Simulation summary

indium gallium zinc oxide (InGaZnO<sub>4</sub>) (No. 10), yttrium substitutional on gallium, Ga and Zn ordered in rows, charge 0, atom: Ga with 5 O at 1.86 to 2.20 Å, 4.6 Å from the defect by HSE06 ΔSCF on r2SCAN geometries (remark: such values missed their lab check, which had only other elements) -> Ga 2p binding energy shift with respect to the pristine bulk -0.09 eV